Computed values

clean (110) surface of tungsten, reaction HCOOH → CHO2* + H* (by C-H scission), in-plane cell area 1.13 nm²
functional: rev-vdW-DF2//r²SCAN+rVV10
remark: r2SCAN+rVV10 missed its lab check on barriers
activation barrier (from the adsorbed state): 0.50 eV
transition-state energy (relative to the separated reactants): -1.28 eV

bare Ru(0001), reaction Si(nBu)(OH)3 → Si(nBu)(OH)2* + OH* (Si(nBu)(OH)3 = butyltrihydroxysilane), 1.01 nm² cell
functional: r²SCAN+rVV10
remark: this method missed its lab check on barriers
activation barrier (from the adsorbed state): 0.29 eV
transition-state energy (relative to the separated reactants): -1.40 eV

clean (110) surface of molybdenum, reaction Ru(chd)(CO)3 → Ru(chd)(CO)2* + CO* (Ru(chd)(CO)3 = tricarbonyl(1,3-cyclohexadiene)ruthenium), in-plane cell area 1.12 nm²
functional: RPBE//r²SCAN+rVV10
remark: r2SCAN+rVV10 missed its lab check on barriers
activation barrier (from the adsorbed state): 0.31 eV
transition-state energy (relative to the separated reactants): -2.14 eV

Si(001)-2x1:Cl containing one P atom in the subsurface position right below the reaction site, reaction GeH4(g) + Cl* → H* + GeH3Cl(g) (exchange with a surface group; the two bonds swap partners) at a surface Si atom, in-plane supercell area 2.36 nm²
functional: rev-vdW-DF2//r²SCAN+rVV10
remark: not checked against measurements; a lower path may exist
activation barrier (from the adsorbed state): 1.36 eV
transition-state energy (relative to the separated reactants): 1.23 eV
reverse barrier (from the adsorbed products): 0.85 eV

(0001)-oriented β-Si₃N₄ covered by OH and NH species at respective areal densities of 6.0 and 6.0 per nm², etch step (*N)2(*NH)Si(OH) + HF(g) → (*N)(*NH)SiF(OH) + *NH (HF breaking the Si-N back bond (to *N)), A_cell = 1.50 nm²
functional: r²SCAN+rVV10
remark: this method missed its lab check on barriers; the surface is metastable, as it has a lower form
activation barrier (from the adsorbed state): 1.22 eV
transition-state energy (relative to the separated reactants): 0.67 eV
reverse barrier: 0.82 eV

clean Si(001)-2×1, with one As atom in the nearest like top site that isn't bonded to the site, reaction Si2H6(g) → Si2H5* + H* (dissociative adsorption) at the two atoms of one dimer (bare Si and bare Si), 2.36 nm² cell
functional: RPBE//r²SCAN+rVV10
remark: r2SCAN+rVV10 missed its lab check on barriers
activation barrier (from the adsorbed state): 0.23 eV
transition-state energy (relative to the separated reactants): 0.32 eV
reverse barrier: 2.00 eV
overall barrier (largest rise from any state to a later one): 0.32 eV

hydrogenated a-SiCN containing 39 atom % H (Si₃₆N₂₂C₂₈H₅₄ supercell), reaction Si-N + H2O → Si-OH + H-N of one molecule with one Si-N bond, for the bond with the lowest-energy transition state found
functional: rev-vdW-DF2 on r²SCAN+rVV10 geometries
remark: barely checked against measurements; the glass is a bond-switching model; probably about 0.2 eV too low, to judge by coupled cluster on molecules
activation barrier (from the molecule's lowest state beside the bond): 0.83 eV

Cl/Si(100)-(2×1) at one Cl per dimer atom, reaction Si2H6 → SiH2(SiH3)* + H* (opening one of the surface's Si-Si bonds), in-plane cell area 1.18 nm²
functional: optB88-vdW//r²SCAN+rVV10
remark: r2SCAN+rVV10 missed its lab check on barriers; a higher saddle may lie on the way; a lower, reacted state exists
activation barrier (from the adsorbed state): 2.12 eV

hydroxylated m-ZrO₂(-111) slab carrying 4.5 bridging OH per nm², reaction C4H12NSi* + H2O → C4H13NOSi + H* at a full inhibitor layer of bis(dimethylamino)dimethylsilane (bound by SiMe2(NMe2)2 + H* → SiC4H12N* + C2H7N; 2.3 per nm²), in-plane cell area 1.33 nm²
functional: r²SCAN+rVV10
remark: this method missed its lab check on layers' densities and losses; a higher saddle may lie on the way
activation barrier (from the adsorbed state): 1.45 eV
transition-state energy (relative to the separated reactants): 0.40 eV

amorphous SiO2 with 4.1 OH per nm², etch step (*O)2SiF(OH) + HF(g) + HF(g) → (*O)2SiF2 + HF(g) + H2O(g) (HF replacing OH, with a second HF as the proton's relay), at a site where one Si atom starts bonded to F at 1.59, O at 1.59, O at 1.61, O at 1.63 Å, 1.45 nm² cell
functional: RPBE//r²SCAN+rVV10
remark: r2SCAN+rVV10 missed its lab check on barriers; one patch of a glass that a learned potential made; one site of one small amorphous model; the reference surface relaxed to a lower form; the surface is metastable, as it has a lower form
activation barrier (from the adsorbed state): 0.80 eV
transition-state energy (relative to the separated reactants): 0.43 eV
reverse barrier (from the adsorbed products): 0.74 eV
overall barrier (largest rise from any state to a later one, desorption included): 0.80 eV

(0001) surface of GaN with hydrogen coverage outside the reaction site and a single aluminum atom in the nearest like top-layer position not bonded to that site, reaction NH2* + H* → NH3(g) (recombinative desorption) at two neighbouring top atoms (Ga-NH2 and Ga-H), fractional H surface coverage 0.75, slab supercell with 1.05 nm² surface area per side
functional: r²SCAN+rVV10
remark: this method missed its lab check on barriers; the surface rearranged as it relaxed
activation barrier (from the start of the path): 1.68 eV
reverse barrier (from the adsorbed products): 0.48 eV
overall barrier (largest rise from any state to a later one, desorption included): 2.95 eV

otherwise bare Al₀.₂₅Ga₀.₇₅N(10-10), reaction H* + H* → H2(g) (recombinative desorption) at two bonded surface atoms (Ga-H and N-H), in-plane supercell area 1.29 nm²
functional: RPBE//r²SCAN+rVV10
remark: r2SCAN+rVV10 missed its lab check on barriers; one random arrangement of the alloy
activation barrier: 2.42 eV
reverse barrier (from the adsorbed products): 0.77 eV